Simulation summary

Crystal	Symmetry	System	Method	Shortest interatomic distance d(Ti–S) at the highest stress for pairs that were neighbours before straining [Å]	Length of the longest original Ti–S bond at the stress maximum [Å]	Shortest interatomic distance d(Ti–N) at the highest stress for pairs that were neighbours before straining [Å]	Length of the longest original Ti–N bond at the stress maximum [Å]
TiN	No. 225	ordered alloy with S substituting for 1 of 8 N atoms, neutral Ti8N7S cell of symmetry Fm-3m, in tension along [100], other stresses relaxed	DFT (r2SCAN)	2.3	2.75	1.94	2.50